Simulation summary

| Formula | Symmetry | Case | Theory | Remark | Result |
|---|---|---|---|---|---|
| (100) Al2BGaN4 surface | I-4 | 10.6 Å thick | DFT-PBEsol | doubtful: a missing or small moment may come from starting with too little spin, or none | E_surf 4.73 J m-2 |
| AsCa2H | P4/nmm | - | SevenNet-l3i5 (machine-learned potential) | - | GH 22.51 GPa; polycrystalline Young's modulus (Hill) 57.48 GPa; elastic modulus C11 67.99 GPa; elastic modulus C12 39.34 GPa; elastic modulus C13 14.41 GPa; elastic modulus C33 116.2 GPa |